Calculations on an H atom (of a hydroxyl; nearest O at 0.976 and 2.23 Å; its O has Zn at 2.05 Å (which has 4 O), Ga at 2.06 Å (5 O), In at 2.59 Å (6 O)) at interstitial H (charge +1; as a hydroxyl; nearest metals Ga at 2.4 Å, Zn at 2.5 Å, Zn at 2.6 Å, In at 2.9 Å and Zn at 2.9 Å) in amorphous InGaZnO4 (cooled at 270 K/ps) with DFT (r2SCAN) (remark: such values missed their lab check, which had only other elements; a learned potential made the glass; includes a lasting rearrangement of the glass) yield a quadrupole coupling C_Q of ²H of 0.265 MHz and a field-gradient asymmetry η of 0.02. With LAK on r2SCAN geometries, we obtain for an H atom (of a hydroxyl; nearest O at 0.969 and 2.30 Å; its O has Zn at 1.95 Å (which has 5 O), Ga at 1.96 Å (5 O)) at interstitial H (charge -1; as a hydroxyl; nearest metals Zn at 2.4 Å, Ga at 2.4 Å, Ga at 2.9 Å, Ga at 3.1 Å and Ga at 3.6 Å) in amorphous Ga-Zn oxide (Ga:Zn = 5:1) (remark: such values missed their lab check, which had only other elements; a learned potential made the glass; metals trap two of the electrons, and in HSE06 such forms are almost never as stable as charge +1; includes a lasting rearrangement of the glass) a quadrupole coupling C_Q of ²H of 0.286 MHz and a field-gradient asymmetry η of 0.09. Calculations on an H atom (of a hydroxyl; nearest O at 0.986 and 1.89 Å; its O has Ga at 1.98 Å (which has 5 O), In at 2.32 Å (5 O), In at 2.34 Å (5 O)) at interstitial H (charge +1; as a hydroxyl; nearest metals Ga at 2.4 Å, In at 2.7 Å, In at 2.8 Å, Ga at 2.9 Å and Zn at 3.0 Å) in a-InGaZnO (In:Ga:Zn = 2:1:1) with HSE06 on r2SCAN geometries (remark: such values missed their lab check, which had only other elements; a learned potential made the glass) yield a quadrupole coupling C_Q of ²H of 0.234 MHz and a field-gradient asymmetry η of 0.06. With HSE06 on r2SCAN geometries, we obtain for an H atom (neighbours In at 1.76 Å (which has 4 O), In at 2.44 Å (5 O); nearest O at 2.39 and 2.53 Å) at an O vacancy holding one H (charge +1; as H on metal; the missing O was bonded to 3 In and 1 Zn; nearest metals In at 2.0 Å, In at 2.3 Å, In at 2.5 Å, Zn at 2.6 Å and Zn at 2.6 Å) in amorphous indium zinc oxide with an atomic In:Zn ratio of 1:1 (remark: such values missed their lab check, which had only other elements; a learned potential made the glass) a quadrupole coupling C_Q of ²H of 0.059 MHz and a field-gradient asymmetry η of 0.07. With HSE06 on r2SCAN geometries, we obtain for an H atom (of a hydroxyl; nearest O at 0.995 and 1.59 Å; its O has Ga at 1.89 Å (which has 5 O), In at 2.22 Å (6 O)) at interstitial H (charge +1; as a hydroxyl; nearest metals Ga at 2.4 Å, Ga at 2.5 Å, In at 2.6 Å, In at 2.9 Å and In at 3.1 Å) in amorphous indium gallium oxide with an atomic In:Ga ratio of 1:2 (remark: such values missed their lab check, which had only other elements; a learned potential made the glass) a quadrupole coupling C_Q of ²H of 0.198 MHz and a field-gradient asymmetry η of 0.10. With LAK on r2SCAN geometries, we obtain for an H atom (neighbours Zn at 1.64 Å (which has 3 O), In at 1.89 Å (5 O); nearest O at 2.59 and 2.64 Å) at an O vacancy holding one H (charge -1; as H on metal; the missing O was bonded to 2 In and 2 Zn; nearest metals Zn at 1.8 Å, In at 2.0 Å, In at 2.3 Å, Zn at 2.4 Å and Zn at 3.3 Å) in amorphous In-Zn oxide (In:Zn = 1:3) (remark: such values missed their lab check, which had only other elements; a learned potential made the glass; it may ionize in a larger cell; metals trap two of the electrons, and in HSE06 such forms are almost never as stable as charge +1) a quadrupole coupling C_Q of ²H of 0.078 MHz and a field-gradient asymmetry η of 0.18. With HSE06 on r2SCAN geometries, we obtain for an H atom (neighbours Zn at 1.57 Å (which has 3 O); nearest O at 2.73 and 2.95 Å) at an O vacancy holding one H (charge -1; as H on metal; the missing O was bonded to 1 In, 1 Ga and 1 Zn; nearest metals Zn at 1.8 Å, In at 2.3 Å, Ga at 2.8 Å, Zn at 3.2 Å and Ga at 3.5 Å) in amorphous In-Ga-Zn oxide (In:Ga:Zn = 1:3:2) (remark: such values missed their lab check, which had only other elements; a learned potential made the glass; metals trap two of the electrons, and in HSE06 such forms are almost never as stable as charge +1; includes a lasting rearrangement of the glass) a quadrupole coupling C_Q of ²H of 0.066 MHz and a field-gradient asymmetry η of 0.11. Calculations on an H atom (neighbours Zn at 1.69 Å (which has 3 O), Zn at 1.71 Å (3 O); nearest O at 2.89 and 2.91 Å) at an O vacancy holding one H (charge -1; as H on metal; the missing O was bonded to 1 Ga and 3 Zn; nearest metals Zn at 1.7 Å, Zn at 1.8 Å, Zn at 2.3 Å, Ga at 2.8 Å and In at 3.5 Å) in amorphous In-Ga-Zn oxide (In:Ga:Zn = 1:2:1) with HSE06 on r2SCAN geometries (remark: such values missed their lab check, which had only other elements; a learned potential made the glass; metals trap two of the electrons, and in HSE06 such forms are almost never as stable as charge +1) yield a quadrupole coupling C_Q of ²H of 0.055 MHz and a field-gradient asymmetry η of 0.53. With LAK on r2SCAN geometries, we obtain for an H atom (neighbours Zn at 1.63 Å (which has 3 O), Zn at 1.67 Å (3 O); nearest O at 2.60 and 2.72 Å) at interstitial H (charge -1; as H on metal; nearest metals Zn at 1.6 Å, Zn at 1.7 Å, Ga at 3.1 Å, In at 3.3 Å and In at 3.3 Å) in a-InGaZnO (In:Ga:Zn = 3:1:2) (remark: such values missed their lab check, which had only other elements; a learned potential made the glass; usually not the lowest form at this charge) a quadrupole coupling C_Q of ²H of 0.065 MHz and a field-gradient asymmetry η of 0.53. Calculations on an H atom (of a hydroxyl; nearest O at 0.982 and 1.96 Å; its O has Zn at 1.98 Å (which has 4 O), In at 2.17 Å (5 O), In at 2.58 Å (5 O)) at interstitial H (charge +1; as a hydroxyl; nearest metals Zn at 2.5 Å, In at 2.6 Å, In at 2.9 Å, In at 3.1 Å and Ga at 3.2 Å) in a-InGaZnO (In:Ga:Zn = 4:2:3) with DFT (r2SCAN) (remark: such values missed their lab check, which had only other elements; a learned potential made the glass) yield a quadrupole coupling C_Q of ²H of 0.245 MHz and a field-gradient asymmetry η of 0.06. Calculations on an H atom (of a hydroxyl; nearest O at 0.985 and 1.79 Å; its O has Ga at 1.92 Å (which has 4 O), Zn at 2.01 Å (4 O)) at interstitial H (charge -1; as a hydroxyl; nearest metals Ga at 2.4 Å, Zn at 2.5 Å, Zn at 2.5 Å, Zn at 2.6 Å and Zn at 3.0 Å) in amorphous Ga-Zn oxide (Ga:Zn = 1:5) with HSE06 on r2SCAN geometries (remark: such values missed their lab check, which had only other elements; a learned potential made the glass; it may ionize in a larger cell; metals trap two of the electrons, and in HSE06 such forms are almost never as stable as charge +1; includes a lasting rearrangement of the glass) yield a quadrupole coupling C_Q of ²H of 0.231 MHz and a field-gradient asymmetry η of 0.03. With LAK on r2SCAN geometries, we obtain for an H atom (neighbours Ga at 1.66 Å (which has 2 O), Ga at 1.86 Å (4 O); nearest O at 2.31 and 2.52 Å) at an O vacancy holding one H (charge -1; as H on metal; the missing O was bonded to 4 Ga; nearest metals Ga at 1.9 Å, Ga at 2.1 Å, Ga at 2.2 Å, Ga at 2.3 Å and Ga at 3.2 Å) in Ga2O3 (amorphous) (remark: such values missed their lab check, which had only other elements; a learned potential made the glass; metals trap two of the electrons, and in HSE06 such forms are almost never as stable as charge +1) a quadrupole coupling C_Q of ²H of 0.059 MHz and a field-gradient asymmetry η of 0.56. Calculations on an H atom (neighbours Zn at 1.68 Å (which has 4 O), In at 1.74 Å (4 O); nearest O at 2.44 and 2.45 Å) at interstitial H (charge -1; as H on metal; nearest metals Zn at 1.7 Å, In at 1.7 Å, Zn at 2.5 Å, In at 3.1 Å and In at 3.3 Å) in a-InGaZnO (In:Ga:Zn = 5:1:3) with HSE06 on r2SCAN geometries (remark: such values missed their lab check, which had only other elements; a learned potential made the glass; usually not the lowest form at this charge) yield a quadrupole coupling C_Q of ²H of 0.099 MHz and a field-gradient asymmetry η of 0.05. Calculations on an H atom (of a hydroxyl; nearest O at 1.017 and 1.59 Å; its O has Zn at 1.91 Å (which has 4 O), Zn at 1.95 Å (4 O), Zn at 2.07 Å (4 O)) at interstitial H (charge +1; as a hydroxyl; nearest metals Zn at 2.2 Å, Zn at 2.4 Å, Zn at 2.5 Å, Ga at 2.7 Å and Zn at 2.9 Å) in amorphous gallium zinc oxide with an atomic Ga:Zn ratio of 2:1 with DFT (r2SCAN) (remark: such values missed their lab check, which had only other elements; a learned potential made the glass) yield a quadrupole coupling C_Q of ²H of 0.159 MHz and a field-gradient asymmetry η of 0.05. With DFT (r2SCAN), we obtain for an H atom (neighbours Ga at 1.54 Å (which has 3 O); nearest O at 2.66 and 2.68 Å) at an O vacancy holding one H (charge -1; as H on metal; the missing O was bonded to 2 In and 1 Ga; nearest metals In at 1.8 Å, In at 2.1 Å, Ga at 2.1 Å, In at 3.7 Å and Ga at 3.7 Å) in amorphous indium gallium oxide with an atomic In:Ga ratio of 1:1 (remark: such values missed their lab check, which had only other elements; a learned potential made the glass; metals trap two of the electrons, and in HSE06 such forms are almost never as stable as charge +1) a quadrupole coupling C_Q of ²H of 0.082 MHz and a field-gradient asymmetry η of 0.08. Calculations on an H atom (neighbours Ga at 1.68 Å (which has 4 O), In at 1.74 Å (5 O); nearest O at 2.27 and 2.39 Å) at interstitial H (charge -1; as H on metal; nearest metals Ga at 1.7 Å, In at 1.7 Å, Ga at 2.6 Å, In at 2.9 Å and In at 3.4 Å) in amorphous In-Ga oxide (In:Ga = 3:1) with DFT (r2SCAN) (remark: such values missed their lab check, which had only other elements; a learned potential made the glass; usually not the lowest form at this charge; includes a lasting rearrangement of the glass) yield a quadrupole coupling C_Q of ²H of 0.110 MHz and a field-gradient asymmetry η of 0.05. With LAK on r2SCAN geometries, we obtain for an H atom (of a hydroxyl; nearest O at 0.990 and 1.61 Å; its O has Zn at 2.01 Å (which has 4 O), In at 2.17 Å (5 O), Zn at 2.32 Å (5 O)) at interstitial H (charge +1; as a hydroxyl; nearest metals Zn at 2.4 Å, Zn at 2.4 Å, In at 2.5 Å, Zn at 2.8 Å and In at 2.9 Å) in amorphous In-Ga-Zn oxide (In:Ga:Zn = 5:1:6) (remark: such values missed their lab check, which had only other elements; a learned potential made the glass) a quadrupole coupling C_Q of ²H of 0.211 MHz and a field-gradient asymmetry η of 0.07. With DFT (r2SCAN), we obtain for an H atom (neighbours Zn at 1.58 Å (which has 3 O); nearest O at 2.48 and 2.55 Å) at interstitial H (charge -1; as H on metal; nearest metals Zn at 1.6 Å, Ga at 2.2 Å, Ga at 2.4 Å, Ga at 2.9 Å and Ga at 3.0 Å) in amorphous gallium zinc oxide with an atomic Ga:Zn ratio of 1:1 (remark: such values missed their lab check, which had only other elements; a learned potential made the glass; usually not the lowest form at this charge) a quadrupole coupling C_Q of ²H of 0.066 MHz and a field-gradient asymmetry η of 0.24. Calculations on an H atom (neighbours Ga at 1.70 Å (which has 3 O), Ga at 1.76 Å (3 O); nearest O at 2.60 and 2.73 Å) at an O vacancy holding one H (charge +1; as H on metal; the missing O was bonded to 2 Ga and 1 Zn; nearest metals Ga at 1.8 Å, Ga at 2.1 Å, Ga at 3.2 Å, Zn at 3.4 Å and Zn at 3.4 Å) in amorphous In-Ga-Zn oxide (In:Ga:Zn = 1:1:2) with DFT (r2SCAN) (remark: such values missed their lab check, which had only other elements; a learned potential made the glass; includes a lasting rearrangement of the glass) yield a quadrupole coupling C_Q of ²H of 0.073 MHz and a field-gradient asymmetry η of 0.25. With HSE06 on r2SCAN geometries, we obtain for an H atom (of a hydroxyl; nearest O at 1.034 and 1.44 Å; its O has Ga at 1.86 Å (which has 4 O), In at 2.09 Å (6 O)) at interstitial H (charge +1; as a hydroxyl; nearest metals Ga at 2.5 Å, Ga at 2.5 Å, In at 2.6 Å, Ga at 2.7 Å and In at 3.1 Å) in a-InGaZnO (In:Ga:Zn = 2:2:1) (remark: such values missed their lab check, which had only other elements; a learned potential made the glass) a quadrupole coupling C_Q of ²H of 0.124 MHz and a field-gradient asymmetry η of 0.14. Calculations on an H atom (neighbours Ga at 1.56 Å (which has 3 O); nearest O at 2.61 and 2.61 Å) at interstitial H (charge -1; as H on metal; nearest metals Ga at 1.6 Å, Zn at 2.6 Å, Zn at 2.9 Å, Zn at 3.0 Å and Zn at 3.0 Å) in a-InGaZnO (In:Ga:Zn = 1:1:4) with HSE06 on r2SCAN geometries (remark: such values missed their lab check, which had only other elements; a learned potential made the glass; usually not the lowest form at this charge) yield a quadrupole coupling C_Q of ²H of 0.073 MHz and a field-gradient asymmetry η of 0.00. Calculations on an H atom (neighbours Ga at 1.57 Å (which has 3 O), In at 1.99 Å (5 O); nearest O at 2.24 and 2.51 Å) at an O vacancy holding one H (charge -1; as H on metal; the missing O was bonded to 2 In and 1 Ga; nearest metals In at 1.7 Å, In at 1.8 Å, In at 2.1 Å, In at 3.0 Å and In at 3.6 Å) in a-InGaZnO (In:Ga:Zn = 4:1:1) with HSE06 on r2SCAN geometries (remark: such values missed their lab check, which had only other elements; a learned potential made the glass; it may ionize in a larger cell; metals trap two of the electrons, and in HSE06 such forms are almost never as stable as charge +1) yield a quadrupole coupling C_Q of ²H of 0.096 MHz and a field-gradient asymmetry η of 0.09. Calculations on an H atom (neighbours Zn at 1.62 Å (which has 4 O), In at 2.07 Å (5 O); nearest O at 2.56 and 2.61 Å) at interstitial H (charge -1; as H on metal; nearest metals Zn at 1.6 Å, In at 2.1 Å, Zn at 2.6 Å, Zn at 3.2 Å and Zn at 3.2 Å) in amorphous indium zinc oxide with an atomic In:Zn ratio of 1:5 with DFT (r2SCAN) (remark: such values missed their lab check, which had only other elements; a learned potential made the glass; usually not the lowest form at this charge) yield a quadrupole coupling C_Q of ²H of 0.048 MHz and a field-gradient asymmetry η of 0.54. With DFT (r2SCAN), we obtain for an H atom (neighbours Ga at 1.60 Å (which has 4 O), Ga at 1.66 Å (4 O); nearest O at 2.27 and 2.30 Å) at interstitial H (charge -1; as H on metal; nearest metals Ga at 1.6 Å, Ga at 1.7 Å, Ga at 2.9 Å, Ga at 3.1 Å and Ga at 3.2 Å) in a-InGaZnO (In:Ga:Zn = 1:4:1) (remark: such values missed their lab check, which had only other elements; a learned potential made the glass; usually not the lowest form at this charge) a quadrupole coupling C_Q of ²H of 0.103 MHz and a field-gradient asymmetry η of 0.18.